According to PBEsol, CuCo2Ca2O5 (Amm2) (remark: doubtful) has a formation energy of -1.7 eV per atom.
According to rVV10, Al2Se3 (Cmc21) has a formation energy of -0.8 eV per atom. In the lab, Al2Se3 (phase not stated) shows a formation enthalpy of -1.17 eV/atom (298 K).
According to LDA, Cs4Cu3AgO4 (Fmm2) has a formation energy of -1.0 eV per atom.
At the HSE06 level, In3Pd2PtY3 (P-62m) (remark: doubtful: it includes the strain energy of another functional's geometry) shows a formation energy of -1.0 eV per atom.
At the BEEF-vdW level, Ta4W5 (I4/mmm) (remark: doubtful: it includes the strain energy of another functional's geometry) shows a formation energy of -0.1 eV per atom.
According to r2SCAN, GaAgMgCaSe4 (I-4) has a formation energy of -1.1 eV per atom.
At the r2SCAN+rVV10 level, D1a Ni4W shows a formation energy of -0.1 eV per atom.
According to PBEsol, Cu5AuAg2In6Sn2 (Fmm2) has a formation energy of 0.0 eV per atom.
At the LDA level, Zr2TiSn2Se10 (C2/m) (remark: doubtful: it includes the strain energy of another functional's geometry) shows a formation energy of -0.9 eV per atom.
At the r2SCAN+D3(BJ) level, Ti2HfTe2Se4 (C2/c) shows a formation energy of -1.2 eV per atom.
According to r2SCAN, SnAl2LaSi (Cmcm) has a formation energy of -0.3 eV per atom.
At the LDA level, orthorhombic mercuric oxide (remark: doubtful: it relaxed to a cell whose proportions differ from the given one's by over 8%) shows a formation energy of -0.9 eV per atom. As measured, HgO (Pnma) has a formation enthalpy of -90.7 kJ/mol (298.15 K, red form).
At the PBEsol level, In4ZrSc5 (P4/mmm) shows a formation energy of -0.4 eV per atom.
According to HSE06, Zn2SrSb2O8 (P-3) has a formation energy of -1.6 eV per atom.
According to vdW-DF-C09, TaTl2Cl6 (P-3m1) has a formation energy of -1.4 eV per atom.
At the PBEsol level, SnZr3 (Pmmn) shows a formation energy of -0.4 eV per atom.